{"formula": "pristine Mo(110)", "case": "reaction HfCl4 → HfCl3* + Cl* at a full inhibitor layer of (dimethylamino)trimethylsilane (bound by SiMe3(NMe2) → SiC5H14N* + ½ H2; 2.0 per nm²), 1.54 nm² of surface per supercell", "xc": "r2SCAN+rVV10", "remark": "not checked against measurements; other bonds change too; the inhibitors move aside, over an unknown barrier; the top may be a constrained point on the way into the layer", "transition-state energy referenced to the reactants at infinite separation [eV]": -0.25, "ΔE_TS = E_TS(with inhibitor) − E_TS(without inhibitor), best site on each surface [eV]": 2.93}
{"formula": "pristine W(110)", "case": "tetrakis(ethylmethylamido)hafnium adsorbed, 1.13 nm² surface unit cell, gas-phase pressure of 10 Pa", "xc": "transition-state theory on optB88-vdW//r2SCAN+rVV10", "remark": "not checked against measurements; crowded by its periodic images", "log10(equilibrium coverage) of the molecularly adsorbed species at 250 °C, as a fraction of sites and with reactions neglected": 0.0}
{"formula": "amorphous Si₃N₄ with 4.3×10¹⁴ cm⁻² NH₂ and 4.3×10¹⁴ cm⁻² NH", "case": "tetrakis(dimethylamido)zirconium adsorbed, 1.16 nm² surface unit cell, gas-phase pressure of 10 Pa", "xc": "transition-state theory on rev-vdW-DF2//r2SCAN+rVV10", "remark": "not checked against measurements; one patch of a glass that a learned potential made; the slab has a lower form", "log10(equilibrium coverage) of the molecularly adsorbed species at 250 °C, as a fraction of sites and with reactions neglected": -8.2}
{"formula": "amorphous In-Zn-O with In:Zn = 1:2", "case": "O atom (neighbours Zn at 1.97 Å (which has 4 O), Zn at 2.01 Å (3 O), In at 2.21 Å (5 O), In at 2.27 Å (6 O); 3.26 Å from the defect) at an O vacancy (charge +1; the missing O was bonded to 3 Zn; nearest metals Zn at 1.7 Å, Zn at 1.8 Å, Zn at 2.1 Å, Zn at 2.9 Å and Zn at 3.2 Å)", "xc": "HSE06 on r2SCAN geometries", "remark": "a learned potential made the glass; it may ionize in a larger cell; this form is never the stable one in HSE06", "atomic s spin population ρ_s in the PAW sphere [electrons]": 0.006, "p-electron spin moment of the atom within its PAW sphere [electrons]": 0.040}
{"formula": "amorphous HfO2 between TaN(001) electrodes with 4.8 more O per nm²", "case": "O atom (bonded to 1 Ta at 1.97 Å and 2 Hf at 2.02 to 2.32 Å; 2.1 Å into the amorphous HfO2 from the electrode's outer plane) in a stack", "xc": "LAK ΔSCF on r2SCAN geometries", "remark": "atoms' shifts narrowly missed their lab check; one small model of the interface; the stack has a lower, rebuilt form; the oxide's binding energies are probably too high", "XPS binding energy of O 1s with respect to the Fermi level, calibrated to a single experimental line [eV]": 530.62}
{"formula": "amorphous Ga-Zn-O with Ga:Zn = 5:1", "case": "O atom (bonded to 3 Ga and 1 Zn; 3.35 Å from the defect) at interstitial H (charge -1; as a hydroxyl; nearest metals Ga at 2.3 Å, Ga at 2.4 Å, Ga at 2.4 Å, Ga at 2.9 Å and Ga at 3.0 Å)", "xc": "DFT (r2SCAN)", "remark": "not checked against measurements; a learned potential made the glass; metals trap two of the electrons, and in HSE06 such forms are almost never as stable as charge +1; without the cell's charged background, about 0.2 eV higher per unit of positive charge; with the core hole its sign may differ", "initial-state contribution to the O 1s binding energy shift from the average over O atoms in the defect-free film [eV]": 0.09, "defect-induced initial-state shift in the O 1s binding energy of the same atom [eV]": -0.19}
{"formula": "a shorted capacitor of tetragonal (P4mm) BaTiO3 (001) between Ir(001) electrodes", "case": "17 cation planes thick, ending in BaO, fcc Ir strained to fit the film, abrupt single-domain model", "xc": "PBEsol on r2SCAN+rVV10 geometries", "remark": "the same calculation in r2SCAN+rVV10 missed its lab check; carriers spilled into the film in r2SCAN+rVV10, so barriers and fields reflect a pinned band edge, not the interface; includes any change in the interface's bonding", "n-type Schottky barrier for P away from the electrode relative to P toward it [eV]": -0.90}
{"formula": "dissociative electron attachment to gas-phase MoI₅ yielding I⁻ and MoI₄", "xc": "PBE0-D3(BJ)//ωB97X-D3(BJ)", "remark": "not checked against measurements", "E_th (thermochemical, 0 K) [eV]": -2.23}
{"formula": "amorphous In-Ga-O with In:Ga = 1:5", "case": "O atom (bonded to 1 In and 3 Ga; to 1 In and 2 Ga without the defect; 3.02 Å from the defect) at an O vacancy (charge 0; the missing O was bonded to 3 Ga; nearest metals Ga at 1.5 Å, Ga at 1.8 Å, Ga at 2.1 Å, Ga at 3.2 Å and Ga at 3.5 Å)", "xc": "HSE06 on r2SCAN geometries", "remark": "such values missed their lab check; a learned potential made the glass", "¹⁷O C_Q [MHz]": -4.11}
{"formula": "amorphous Ta₂O₅ surface with an OH density of 4.7 nm⁻²", "case": "reaction O-H* + Hf(NMe2)4 → O-Hf(NMe2)3* + HNMe2 (Hf(NMe2)4 = tetrakis(dimethylamido)hafnium) at a full inhibitor layer of butylphosphonic acid (bound by BuPO3H2 + OH* → PC4H10O3* + H2O; 4.7 per nm²), less one molecule per cell,, 1.27 nm² surface unit cell, gas-phase pressure of 10 Pa", "xc": "transition-state theory on r2SCAN+rVV10", "remark": "not checked against measurements; a lower path may exist; from a constrained structure, not a true saddle; one patch of a glass that a learned potential made; the final products' energy is unknown; the reference layer relaxed to a lower form; the slab has a lower form; with estimated vibrations", "log10 of the net rate per site in s⁻¹ at 150 °C, ignoring competing reactions": -50.4, "log10 of the net rate per site in s⁻¹ at 250 °C, ignoring competing reactions": -41.6, "log10 of the net rate per site in s⁻¹ at 350 °C, ignoring competing reactions": -35.7}
{"formula": "Ru(EtCp)2 adsorbed on Ir(111), with a quarter layer of O in fcc hollows (2×2)", "case": "coverage 0.98 per nm², intact", "xc": "r2SCAN+rVV10", "remark": "partly dissociated, with a bond stretched by over 18%", "slab deformation energy [eV]": 0.15, "deformation energy of the adsorbate [eV]": 1.93, "adsorbate-surface interaction energy E_int at the adsorbed geometry [eV]": -3.72, "E_ads,nl (nonlocal dispersion part of the adsorption energy) [eV]": -1.08}
{"formula": "an isolated pair of neutral He and V atoms", "case": "lowest electronic state found, spin-unrestricted", "xc": "scalar-relativistic LDA", "remark": "unlike r2SCAN's", "twice the total spin projection (2S_z) at 0.2 Å": 1, "twice the total spin projection (2S_z) at 0.6 Å": 1, "twice the total spin projection (2S_z) at 0.7 Å": 1}
{"formula": "(112̄0)-oriented 180° domain wall in AlN with the wurtzite structure", "case": "armchair inversion domain boundary, -4% biaxial strain perpendicular to the c axis", "xc": "r2SCAN+rVV10", "mean Al bond length inside a domain [Å]": 1.851, "average aluminum bond length at the domain wall [Å]": 1.840, "mean Al bond length at the transition state for domain-wall motion [Å]": 1.835}
{"formula": "monoclinic copper difluoride", "xc": "optB88-vdW//rev-vdW-DF2", "remark": "not checked against measurements; open d shells are described poorly without a U", "harmonic formation enthalpy at 298 K relative to solid Cu and gaseous F₂ at 1 bar [eV per atom]": -1.663}
{"formula": "amorphous Al₂O₃ surface with an OH density of 7.2 nm⁻²", "case": "reaction [C2H3O2]* + Ru(tmm)(CO)3 → [C2H3O2]Ru(tmm)(CO)2* + CO (Ru(tmm)(CO)3 = tricarbonyl(trimethylenemethane)ruthenium) at a full inhibitor layer of acetic acid (bound by AcOH + OH* → C2H3O2* + H2O; 5.4 per nm²), 1.11 nm² of surface per supercell", "xc": "HSE06-D3(BJ)//r2SCAN+rVV10", "remark": "not checked against measurements; one patch of a glass that a learned potential made; the reference layer relaxed to a lower form; the slab has a lower form", "ΔE_rxn (separated reactants → adsorbed products) [eV]": 0.63, "ΔE, separated reactants → separated products [eV]": 0.79}
{"formula": "δ-ZnCl2(100)", "case": "ligand transfer Cl* + H(Me2amd) → Me2amd* + HCl (Me2amd = N,N'-dimethylacetamidinate), which hands Me2amd to a top Zn atom (originally bonded to 4 Cl), 1.82 nm² cell", "xc": "r2SCAN+rVV10", "remark": "this method missed its lab check on barriers; a lower path may exist; no saddle was found; other bonds change too; the product has a lower form", "forward activation barrier starting from the adsorbed reactant [eV]": 2.77}
{"formula": "CH₃CH(a) → CH₂CH(a) + H(a) on Al₃Sc(111)-Al/Sc", "xc": "RPBE//rev-vdW-DF2", "activation energy (E_a) relative to the adsorbed reactant state [eV]": 1.17}
{"formula": "CHCHCH adsorbed on the Al/Co termination of CoAl(110)", "xc": "r2SCAN+rVV10//rev-vdW-DF2", "remark": "the same calculation in rev-vdW-DF2 missed its lab check; the slab's lower magnetic state isn't used", "E_f (vs. CH₄(g), H₂(g)) [eV]": 3.34}
{"formula": "SiH₃SiH₂* → SiH₃* + SiH₂* on the Si-terminated ZrSi₂(021) surface (c < a < b)", "xc": "RPBE//rev-vdW-DF2", "remark": "not checked against measurements", "reaction energy at infinite separation of the adsorbed species [eV]": -0.70}
{"formula": "reaction Mo(CO)6(g) + Si2Cl6(g) + 3 H2(g) → MoSi2(s) + 6 CO(g) + 6 HCl(g)", "xc": "ωB97M(2) with measured sublimation enthalpies and rev-vdW-DF2's formation energy of the solid", "remark": "the same calculation in ωB97M-V missed its lab check", "heat of reaction at 298 K (ΔH) [eV]": 5.82}
{"formula": "the gas-phase reaction CH3C(CH2)OH → CH2CCH2 + H2O", "xc": "ωB97M-V//PBE0-D3(BJ)", "remark": "not checked against measurements", "reaction enthalpy at 298 K [kJ/mol]": 119.5}
{"formula": "Ni₂Si thermal ALD recipe (substrate: Ni-terminated δ-Ni₂Si(100), axis convention: b < a < c, pulse order: Ni(PF₃)₄, SiCl₄, H₂)", "case": "doses: 10 Pa for 2 s then 100 Pa for 10 s then 100 Pa for 10 s, with 5 s purges", "xc": "a mean-field microkinetic model on RPBE//rev-vdW-DF2 (worse than guessing on published processes)", "remark": "this model missed its lab check; growth from the precursor alone may be false; no growth of Ni2Si; that may be false, as this functional puts deposition too far uphill", "net growth per cycle of nickel at a deposition temperature of 100 °C [atoms/nm²]": 0.00, "net growth per cycle of silicon at a deposition temperature of 100 °C [atoms/nm²]": 0.00, "net growth per cycle of nickel at a deposition temperature of 200 °C [atoms/nm²]": 0.00, "net growth per cycle of silicon at a deposition temperature of 200 °C [atoms/nm²]": 0.00, "net growth per cycle of nickel at a deposition temperature of 300 °C [atoms/nm²]": 0.00, "net growth per cycle of silicon at a deposition temperature of 300 °C [atoms/nm²]": 0.00}
{"formula": "indium gallium zinc oxide", "sg": "P2/m", "case": "P on the O site (P_O), Ga and Zn ordered in rows, charge 0, spin 1/2, on the O site with 2 Ga and 2 Zn at a mean 2.03 Å, about Cs symmetry, nucleus: In with 6 O at 2.13 to 2.24 Å, 3.44 Å from the atom with the most spin", "xc": "hybrid DFT (HSE06)", "remark": "this charge is never the stable one; the isotropic part lacks core polarization", "isotropic part of the ¹¹⁵In hyperfine interaction [MHz]": -34.5, "¹¹⁵In anisotropic HF coupling A_aniso (A∥ = A_iso + 2A_aniso) [MHz]": -0.07}
{"formula": "activated complex through which MoF₆ and AlI₃ exchange ligands in the gas phase to form MoF₅I and AlFI₂", "case": "reaction step 1 of 2 on the singlet potential energy surface", "xc": "ωB97X-V", "Mo-F bond length (bond that breaks during the reaction) [Å]": 2.00, "Mo-F Mayer bond order (bond broken by the reaction)": 0.46, "Al-I bond length (bond that breaks during the reaction) [Å]": 2.51, "Al-I Mayer bond order (bond broken by the reaction)": 1.01, "Mo–I distance (bond formed in the reaction) [Å]": 3.75, "Mo-I Mayer bond order (bond formed by the reaction)": 0.24}